{"formula": "diamond cubic Si", "sg": "Fd-3m", "case": "interstitial Zr, charge +1, spin 3/2, about Td symmetry, nucleus: Zr with 10 Si at 2.52 to 2.81 Å, part of the defect and with the most spin", "xc": "r2SCAN on HSE06 geometries", "site spin magnetisation (Voronoi-cell integration) [electrons]": 0.830}
{"formula": "4H-SiC", "sg": "P63mc", "case": "Fe on Si's site, 4H polytype, charge 0, spin 2, on the hexagonal site of Si, about Cs symmetry, nucleus: Fe with 4 C at 1.98 Å, part of the defect and with the most spin", "xc": "PBEsol on HSE06 geometries", "site spin magnetisation (Voronoi-cell integration) [electrons]": 3.071}